Simulation summary

Within a mean-field microkinetic model on RPBE//rev-vdW-DF2 (worse than guessing on published processes), thermal Ir ALD on Ir(111) using (MeCp)Ir(CHD) followed by H$_{2}$O$_{2}$ (doses: 10 Pa for 2 s then 100 Pa for 10 s, with 5 s purges, chd: 1,3-cyclohexadiene) (remark: this model missed its lab check; the model has no sink for the precursor's carbon, so any that stays limits growth; etching; that may be false, as this functional puts deposition too far uphill; etching may be this functional's error) is found to have a net Ir gain per ALD cycle at a substrate temperature of 100 °C of -0.36 atoms/nm², a net Ir gain per ALD cycle at a substrate temperature of 200 °C of -8.8 atoms/nm², a net Ir gain per ALD cycle at a substrate temperature of 300 °C of -62 atoms/nm² and a net Ir gain per ALD cycle at a substrate temperature of 400 °C of -220 atoms/nm².